Simulation summary

BeCaSnSiP4 (I-4) | PET-MAD-S 1.6 (machine-learned potential) | elastic constant C44: 10.29 GPa | νH: 0.402